According to r2SCAN+D4+SOC, a 2D sheet of InBi2Se4 (#166) (1L nanosheet) has an energy of cleavage of 0.27 J/m^2.
At the EAM (force field) level, Fe2CoNi (#160) (remark: without LO-TO splitting) shows a top zone-centre optical mode of 293 cm⁻¹.
At the DFT-r2SCAN level, Ge substituting for Sn in Ti5Sn3 (P63/mcm) (1 in 12) shows a mean density of states in a window of roughly ±0.4 eV centred on E_F of 0.815 states/eV per atom.
According to MACE-MPA-0 (machine-learned potential), Cu2Ni2Zn4SiGe (#10) has a ΔH_f of -0.14 eV per atom.